Calculated properties

Crystal	Symmetry	System	Theory	Remark	Result
Mo(110)/InTaO<sub>4</sub>(010)	-	-	r2SCAN+rVV10	this method failed a lab check: a work of adhesion's change between two substrates	reversible work per unit area to separate the interface into two free surfaces 2.28 J/m²; work of adhesion (capped at twice the metal surface energy) 2.28 J/m²; contact angle 109 deg
F-43m CuI(100) on P42/ncm AuBr(001)	-	-	r2SCAN+rVV10	-	work per unit area to separate the interface into two free surfaces 0.220 J/m²; shortest film–substrate distance 2.67 angstrom; interface dipole potential 1.24 eV
In0.25Ga0.75As/In0.3125Al0.4375Ga0.25P on In0.25Ga0.75As(001)	-	-	HSE06 + spin-orbit coupling	-	conduction band lineup (In<sub>0.3125</sub>Al<sub>0.4375</sub>Ga<sub>0.25</sub>P measured from In<sub>0.25</sub>Ga<sub>0.75</sub>As) 0.400 eV; valence band lineup (In<sub>0.25</sub>Ga<sub>0.75</sub>As measured from In<sub>0.3125</sub>Al<sub>0.4375</sub>Ga<sub>0.25</sub>P) 0.553 eV; calculated band gap of In<sub>0.25</sub>Ga<sub>0.75</sub>As 0.883 eV; calculated band gap of In<sub>0.3125</sub>Al<sub>0.4375</sub>Ga<sub>0.25</sub>P 1.84 eV
orthorhombic Mo<sub>2</sub>NiB<sub>2</sub>	Immm	-	r2SCAN meta-GGA	-	E<sub>f</sub> -0.5 eV per atom
triclinic PbHg<sub>3</sub>CdZn<sub>4</sub>Sn<sub>3</sub>O<sub>16</sub>	P1	-	r2SCAN meta-GGA	-	calculated density 8.05 g/cc; ΔE vs. competing phases 36 meV per atom; cohesive energy of the solid 3.66 eV per atom
Fm-3m RbF(100)/R-3 La<sub>4</sub>Ti<sub>3</sub>O<sub>12</sub>(10-14)	-	-	r2SCAN+rVV10	-	work per unit area to separate the interface into two free surfaces 0.635 J/m²; shortest film–substrate distance 2.02 angstrom; interface dipole potential -2.04 eV
Fm-3m NiSi<sub>2</sub>(110)/F-43m BN(110)	-	-	r2SCAN+rVV10	this method failed a lab check: work of separation	work per unit area to separate the interface into two free surfaces 0.848 J/m²
Fm-3m LaN(100) on Fm-3m NdN(100)	-	-	r2SCAN+rVV10	-	work per unit area to separate the interface into two free surfaces 1.78 J/m²; shortest film–substrate distance 2.59 angstrom; interface dipole potential -0.513 eV
film of Fm-3m NaF(100) on Pna2<sub>1</sub> CdP<sub>2</sub>(010)	-	-	r2SCAN+rVV10 with HSE06 band edges	-	valence band lineup (NaF measured from CdP<sub>2</sub>) -5.04 eV; conduction band lineup (NaF measured from CdP<sub>2</sub>) 1.68 eV
hexagonal SrGa<sub>6</sub>Al<sub>6</sub>O<sub>19</sub>	P6<sub>3</sub>/mmc	-	r2SCAN meta-GGA	-	volume per atom 10 A^3/atom
I4/mmm In(001) on R-3m CsICl2(12-32)	-	-	r2SCAN+rVV10	-	shortest film–substrate distance 2.56 angstrom; interface dipole potential 0.136 eV
InAlP (In fraction 0.8125)/InAlP (In fraction 0.375) heterojunction, (001) orientation, at the in-plane lattice constant of In<sub>0.375</sub>Ga<sub>0.625</sub>As	-	-	HSE06 + spin-orbit coupling	-	conduction band lineup (In<sub>0.375</sub>Al<sub>0.625</sub>P measured from In<sub>0.8125</sub>Al<sub>0.1875</sub>P) -0.0178 eV; valence band lineup (In<sub>0.8125</sub>Al<sub>0.1875</sub>P measured from In<sub>0.375</sub>Al<sub>0.625</sub>P) 0.0399 eV; calculated band gap of In<sub>0.8125</sub>Al<sub>0.1875</sub>P 1.81 eV; calculated band gap of In<sub>0.375</sub>Al<sub>0.625</sub>P 1.83 eV
P6/mmm YCu<sub>5</sub>(0001)/F-43m AlSb(111)B, lattice match 2	-	-	r2SCAN+rVV10	this method failed a lab check: work of separation	work per unit area to separate the interface into two free surfaces 2.22 J/m²
Pm-3m TbZn(110) on P6<sub>3</sub>mc AlN(11-20)	-	-	r2SCAN+rVV10 with HSE06 band edges	this method failed a lab check: a barrier's change between two metals on one substrate; 4f levels left out	n-type barrier height 2.70 eV; p-type barrier height 2.94 eV
Pm-3m NiAl(110)/Pm-3m BaSnO<sub>3</sub>(110)	-	-	r2SCAN+rVV10	-	shortest film–substrate distance 1.89 angstrom; interface dipole potential 0.383 eV
Fm-3m CaO(100) on F-43m BN(100), fit 2	-	-	r2SCAN+rVV10 with HSE06 band edges	-	valence band lineup (CaO measured from BN) -1.13 eV; conduction band lineup (CaO measured from BN) -1.61 eV
Fm-3m Al(111)/P6<sub>3</sub>/mmc Ru(0001), lattice match 2	-	-	r2SCAN+rVV10	-	work per unit area to separate the interface into two free surfaces 5.10 J/m²; shortest film–substrate distance 2.60 angstrom; interfacial contact potential -1.01 eV
orthorhombic YBe<sub>2</sub>C<sub>4</sub>	Cmcm	-	GGA-PBEsol	-	bulk modulus B<sub>0</sub> 122 GPa
film of Cmc2<sub>1</sub> Sr<sub>2</sub>Nb<sub>2</sub>O<sub>7</sub>(010) on F-43m InP(100)	-	-	r2SCAN+rVV10 with HSE06 band edges	-	valence band lineup (Sr<sub>2</sub>Nb<sub>2</sub>O<sub>7</sub> measured from InP) -3.18 eV; conduction band lineup (Sr<sub>2</sub>Nb<sub>2</sub>O<sub>7</sub> measured from InP) -0.509 eV
P4<sub>2</sub>/mnm TiO<sub>2</sub>(100)/Ia-3 Gd<sub>2</sub>O<sub>3</sub>(110)	-	-	r2SCAN+rVV10	-	work per unit area to separate the interface into two free surfaces 1.16 J/m²; shortest film–substrate distance 1.75 angstrom; interface dipole potential 2.41 eV
Heusler Ru2TiAl	Fm-3m	partner: Cu(001)	r2SCAN meta-GGA	-	adhesion work on the Cu(001) surface (r2SCAN meta-GGA) 3.39 J/m²; adhesion-to-cohesion ratio for contact with copper (001) at the r²SCAN level 0.97; specific interfacial energy in contact with copper (001) using the r2SCAN functional 0.82 J/m²
hexagonal Zr<sub>3</sub>W<sub>2</sub>GaC<sub>4</sub>	P6<sub>3</sub>/mmc	partner: Cu(111)	r2SCAN+rVV10	-	adhesion energy per unit area on Cu(111) calculated with r2SCAN+rVV10 4.55 J/m²
monoclinic TlY<sub>2</sub>Ta<sub>3</sub>O<sub>12</sub>	P2/c	-	r2SCAN meta-GGA	-	shear modulus G 58 GPa; Young modulus 150 GPa
P6<sub>3</sub>/mmc Ti(0001) on C2/c CaAl<sub>4</sub>O<sub>7</sub>(11-1)	-	-	r2SCAN+rVV10 with HSE06 band edges	this method failed a lab check: a barrier's change between two metals on one substrate	n-type barrier height 1.33 eV; p-type barrier height 4.55 eV
hexagonal YNiAl	P-62m	-	r2SCAN meta-GGA	-	bulk modulus B<sub>0</sub> 99 GPa
monoclinic ordered TlCuZr<sub>0.5</sub>Ti<sub>0.5</sub>Te<sub>3</sub>	C2/m	-	GGA-PBEsol	-	net magnetic moment μ 0.0 Bohr magnetons per atom
Fm-3m Au(111)/Pnma GdGaO<sub>3</sub>(100)	-	-	r2SCAN+rVV10	this method failed a lab check: work of separation	work per unit area to separate the interface into two free surfaces 0.962 J/m²
P-3m1 SnS<sub>2</sub>(0001)/P-3m1 MgI<sub>2</sub>(0001)	-	-	r2SCAN+rVV10	-	work per unit area to separate the interface into two free surfaces 0.193 J/m²; shortest film–substrate distance 3.74 angstrom; interface dipole potential 0.0935 eV
P-3m1 Ag<sub>2</sub>F(10-10)/C2/m Ga<sub>2</sub>O<sub>3</sub>(100)	-	-	r2SCAN+rVV10	this method failed a lab check: work of separation	work per unit area to separate the interface into two free surfaces 1.39 J/m²
GaN/In<sub>0.125</sub>Al<sub>0.625</sub>Ga<sub>0.25</sub>N heterojunction, (0001) orientation, at the in-plane lattice constant of GaN	-	-	HSE06 + spin-orbit coupling	-	conduction band lineup (In<sub>0.125</sub>Al<sub>0.625</sub>Ga<sub>0.25</sub>N measured from GaN) 0.345 eV; calculated band gap of GaN 3.22 eV; calculated band gap of In<sub>0.125</sub>Al<sub>0.625</sub>Ga<sub>0.25</sub>N 3.82 eV
Cmce Ga(001) on F-43m ZnS(110)	-	-	r2SCAN+rVV10	-	shortest film–substrate distance 2.37 angstrom; interface dipole potential -0.653 eV
Fm-3m KCl(110) on I-42d ZnSnSb2(110), fit 2	-	-	r2SCAN+rVV10	-	work per unit area to separate the interface into two free surfaces 0.453 J/m²; shortest film–substrate distance 2.68 angstrom; interface dipole potential -1.67 eV